Computed values

KNbOBr2Cl2 (C2)
functional: r2SCAN+rVV10
formation energy: -1.9 eV/atom